rupture of the Si–Ge bond of SiH2(GeH3)-GeH3 (a molecular model of SiGe) in water on attack by HO2⁻ (whose O–O linkage stays intact), extra explicit waters: 3, etchant: 1 M, mechanism: associative | ωB97M-V/C-PCM//B3LYP-D4 (remark: this method missed its lab check; ωB97M-V's barriers for Ge and SiGe are far above those from measured etch rates) | overall free-energy barrier ΔG‡ (25 °C, largest climb from the reactants or any earlier minimum) 29.9 kJ mol⁻¹ | log10 of the pseudo-first-order Eyring rate constant per bond in s⁻¹ at 25 °C and 1 mol/L etchant 7.6
the aqueous cleavage of the Y-O bond of Y(OH)F(H2O)-OY(OH)2(H2O) (a cluster model of Y2O3) by HF, 3 further explicit waters, etchant at 1 mol/L, an alternative to the lowest path found, a path on which the metal first binds the new group | ωB97M-V/SMD//B3LYP-D4 (remark: this method missed its lab check; the metal has fewer neighbors than in many solids, so may react far more easily than its film; the metal may hold too few waters; ωB97M-V's barriers on metals are below measured ones; forms with a further bridge, which can be much lower, were left out) | overall free-energy barrier ΔG‡ (25 °C, largest climb from the reactants or any earlier minimum) 59.9 kJ mol⁻¹
the aqueous cleavage of the Si-N bond of Si(NH2)2F-NHSiH3 (a cluster model of silicon nitride) by HF2⁻ with NH4⁺, 3 further explicit waters, etchant at 1 mol/L, its parts already together, associative path | PBE0-D3(BJ)/SMD//B3LYP-D4 (remark: this method missed its lab check; probably overstates the barrier, as another protonated group would leave first; another path, with a much lower barrier, may be taken instead; ωB97M-V's Si-N barriers are far below those from measured etch rates) | overall free-energy barrier ΔG‡ (25 °C, largest climb from the reactants or any earlier minimum) 56.6 kJ mol⁻¹ | log10 of the Eyring rate constant per bond (s⁻¹) at 25 °C and 1 M preassociated etchant 2.9
B-O bond-breaking step in the etching of borosilicate glass by aqueous HF + H3O⁺ (cluster model BF2-OSi(OH)3), extra explicit H2O: 3, etchant: 1 mol/L, preassociated, mechanism: associative | ωB97M-V/C-PCM//B3LYP-D4 (remark: this method missed its lab check; rough, as its top isn't a saddle) | overall free-energy barrier ΔG‡ (25 °C, largest climb from the reactants or any earlier minimum) 47.6 kJ mol⁻¹ | log10 of the Eyring rate constant per bond (s⁻¹) at 25 °C and 1 M preassociated etchant 4.5
aqueous cleavage of the Si-O bond of SiF2-O in the ring SiF2O(SiH2O)4 (a cluster model of SiO2) by water, 3 additional explicit water molecules, pure water, associative pathway, not the lowest one found | ωB97M-V/C-PCM//B3LYP-D4 (remark: this method missed its lab check) | overall free-energy barrier ΔG‡ (25 °C, largest climb from the reactants or any earlier minimum) 57.8 kJ mol⁻¹
aqueous cleavage of the Si-Cl bond of Si(OSiH3)2(OH)-Cl (a cluster model of SiO2 with leftover Cl) by water (helped by HF), extra explicit waters: 3, etchant: 1 M, mechanism: associative | r2SCAN-D4/SMD//B3LYP-D4 (remark: this method missed its lab check) | overall free-energy barrier ΔG‡ (25 °C, largest climb from the reactants or any earlier minimum) 43.4 kJ mol⁻¹ | log10 of the pseudo-first-order Eyring rate constant per bond in s⁻¹ at 25 °C and 1 mol/L etchant 5.2
the aqueous cleavage of the Si-H bond of Si(AsH2)(SiH3)(OH)-H (a cluster model of silicon with arsenic) by OH⁻, 3 further explicit waters, etchant at 1 mol/L, associative path | PBE0-D3(BJ)/SMD//B3LYP-D4 (remark: this method missed its lab check) | overall free-energy barrier ΔG‡ (25 °C, largest climb from the reactants or any earlier minimum) 60.8 kJ mol⁻¹ | log10 of the pseudo-first-order Eyring rate constant per bond in s⁻¹ at 25 °C and 1 mol/L etchant 2.1
the aqueous cleavage of the Si-N bond of Si(NH2)3-NHSiH3 (a cluster model of silicon nitride) by HCl, 3 further explicit waters, etchant at 1 mol/L, its parts already together, associative path | PBE0-D3(BJ)/SMD//B3LYP-D4 (remark: this method missed its lab check; probably overstates the barrier, as another protonated group would leave first; ωB97M-V's Si-N barriers are far below those from measured etch rates) | effective activation Gibbs energy at 25 °C (maximum rise above the lowest preceding minimum, reactants and off-path minima included) 131.4 kJ mol⁻¹ | log10 of the Eyring rate constant per bond (s⁻¹) at 25 °C and 1 M preassociated etchant -10.2
HF-aided reaction of liquid water with Si(SiH3)3-Cl (a cluster model of silicon after a halogen etch) that breaks the Si-Cl bond, 3 added explicit waters, c(etchant) = 1 mol/L, direct no-adduct path instead of the lowest path located | r2SCAN-D4/SMD//B3LYP-D4 (remark: this method missed its lab check) | overall free-energy barrier ΔG‡ (25 °C, largest climb from the reactants or any earlier minimum) 39.9 kJ mol⁻¹
aqueous cleavage of the Si-O bond of Si(OH)2F-OSiH3 (a cluster model of SiO2) by water (helped by NH4⁺), extra explicit waters: 3, etchant: 1 M, mechanism: associative | ωB97M-V/C-PCM//B3LYP-D4 (remark: this method missed its lab check) | overall free-energy barrier ΔG‡ (25 °C, largest climb from the reactants or any earlier minimum) 67.6 kJ mol⁻¹ | log10 of the pseudo-first-order Eyring rate constant per bond in s⁻¹ at 25 °C and 1 mol/L etchant 1.0
aqueous oxidation of the Si-Si bond of SiH2(OH)-Si(SiH3)(GeH3)2 (a cluster model of SiGe) by peracetic acid, alternative to the lowest reaction path found, via single-step oxidation, 3 extra explicit waters, c(etchant) = 1 mol/L | r2SCAN-D4/SMD//B3LYP-D4 (remark: this method missed its lab check) | overall free-energy barrier ΔG‡ (25 °C, largest climb from the reactants or any earlier minimum) 54.1 kJ mol⁻¹
Si–N scission reaction between F⁻ and a water-solvated silicon nitride cluster (SiF3-NH2), extra explicit waters: 3, etchant: 1 M, mechanism: associative | PBE0-D3(BJ)/SMD//B3LYP-D4 (remark: this method missed its lab check; rough, as its top isn't a saddle; ωB97M-V's Si-N barriers are far below those from measured etch rates) | overall free-energy barrier ΔG‡ (25 °C, largest climb from the reactants or any earlier minimum) 43.7 kJ mol⁻¹ | log10 of the pseudo-first-order Eyring rate constant per bond in s⁻¹ at 25 °C and 1 mol/L etchant 5.1
the aqueous cleavage of the Si-O bond of Si(CH3)3-OSiH3 (a cluster model of a low-k organosilicate) by OH⁻ with N(CH3)4⁺, 3 further explicit waters, etchant at 1 mol/L, its parts already together, associative path | ωB97M-V/SMD//B3LYP-D4 (remark: this method missed its lab check) | overall free-energy barrier ΔG‡ (25 °C, largest climb from the reactants or any earlier minimum) 68.4 kJ mol⁻¹ | log10 of the Eyring rate constant per bond (s⁻¹) at 25 °C and 1 M preassociated etchant 0.8
silicon nitride wet-etch step in which aqueous HF with H3PO4 breaks the Si-N bond of the model cluster Si(NH2)3-NHSiH3, extra explicit H2O: 3, etchant: 1 mol/L, preassociated, mechanism: associative | r2SCAN-D4/SMD//B3LYP-D4 (remark: this method missed its lab check; probably overstates the barrier, as another protonated group would leave first; ωB97M-V's Si-N barriers are far below those from measured etch rates) | effective activation Gibbs energy at 25 °C (maximum rise above the lowest preceding minimum, reactants and off-path minima included) 94.9 kJ mol⁻¹ | log10 of the Eyring rate constant per bond (s⁻¹) at 25 °C and 1 M preassociated etchant -3.8
HF2⁻ attack on cluster-modeled low-k organosilicate (Si(OH)F2-CH3) in water with Si-C bond rupture, extra explicit waters: 3, etchant: 1 M, mechanism: associative | LC-ωPBE-D3(BJ)/SMD//B3LYP-D4 (remark: this method missed its lab check; B3LYP-D4 and ωB97M-V disagree, so the saddle may be misplaced) | overall free-energy barrier ΔG‡ (25 °C, largest climb from the reactants or any earlier minimum) 132.7 kJ mol⁻¹ | log10 of the pseudo-first-order Eyring rate constant per bond in s⁻¹ at 25 °C and 1 mol/L etchant -10.5
the aqueous cleavage of the Si-N bond of Si(NH2)3-NH2 (a cluster model of silicon nitride) by HF with acetic acid, 3 further explicit waters, etchant at 1 mol/L, its parts already together, an alternative to the lowest path found, associative path | ωB97M-V/C-PCM//B3LYP-D4 (remark: this method missed its lab check; ωB97M-V's Si-N barriers are far below those from measured etch rates) | overall free-energy barrier ΔG‡ (25 °C, largest climb from the reactants or any earlier minimum) 42.0 kJ mol⁻¹